{"formula": "ordered Mg0.25Cd0.75Te", "sg": "Amm2", "case": "point defect V_Mg", "xc": "r²SCAN+rVV10 with HSE06 band edges", "remark": "further charges may be stable", "(-1/-2) CTL above the VBM [eV]": 0.84, "(-1/-2) CTL below the CBM [eV]": 1.07}